Simulation summary

Formula & Symmetry & Case & Theory & Remark & Result \\
\hline
AuCr$_4$GeC$_2$ & P-6m2, hexagonal & chromium-site antimony (Sb$_{Cr}$) (site 2 of 2), 1 in every 16 substituted & HSE06 & - & spin polarisation near the Fermi level 5.88 %; largest spin moment on one atom 2.967 μB \\
NiAl (nickel monoaluminide) & P-3m1, trigonal & aluminum-site gallium (Ga$_{Al}$) (next to 9 Al and 3 Ni), 1 in every 27 substituted & PBEsol & doubtful & spin polarisation near the Fermi level -23.52 %; largest spin moment on one atom 0.455 μB \\
VSe5 & - & Nb substituting for V in a sheet, 1 in 6 & r2SCAN+D3(BJ) & - & spin polarisation near the Fermi level 15.37 %; net spin moment of the cell 4.088 μB; largest spin moment on one atom 1.308 μB \\
Al$_5$Rh$_6$Mn & Cmmm, orthorhombic & (010)-oriented surface, slab thickness = 6.3 Å & HSE12s & doubtful & spin polarisation near the Fermi level 18.96 % \\
Fe3Te8 & R-3 & Ni substituting for Fe, 1 in 9 & PBEsol & doubtful & spin polarisation near the Fermi level -21.21 % \\
Co$_{12}$Zr$_2$P$_7$ & P-6, hexagonal & phosphorus-site selenium (Se$_{P}$) (site 1 of 3), 1 in every 14 substituted & r2SCAN & doubtful: the average over energy may be far from the value at the Fermi level itself, and can even change the other way & spin polarisation near the Fermi level 24.64 % \\
OsRb$_2$F$_6$ & Fm-3m, cubic & - & r2SCAN+D3(BJ)-ATM & doubtful: the run may have ended in a false, metastable or unconverged electronic or spin state & spin polarisation near the Fermi level -100 % \\
MnVNbSe$_4$ & P1, triclinic & selenium-site arsenic (As$_{Se}$) (next to 1 Mn, 1 Nb and 2 V), 1 in every 16 substituted & r2SCAN & - & spin polarisation near the Fermi level 16.48 %; net spin moment of the cell 0.992 μB; largest spin moment on one atom 4.351 μB \\
Au5Sn & R32 & Fe substituting for Sn, 1 in 4 & HSE06 & - & spin polarisation near the Fermi level 2.14 %; largest spin moment on one atom 3.686 μB \\
TbAgCu$_{4}$ & No. 216 & Pt on the Ag site, 1/4 substitution & PBEsol & - & spin polarisation near the Fermi level -68.87 %; net spin moment of the cell 24.01 μB; largest spin moment on one atom 5.949 μB \\
GaRhMn$_2$ & F-43m, cubic & gallium-site tin (Sn$_{Ga}$), 1 in every 8 substituted & PBEsol & not the ground state & spin polarisation near the Fermi level -18.27 %; largest spin moment on one atom 3.218 μB \\
EuPdGe3 & I4mm & (100) surface, 8.9 Å film & HSE06 & doubtful & spin polarisation near the Fermi level 10.39 % \\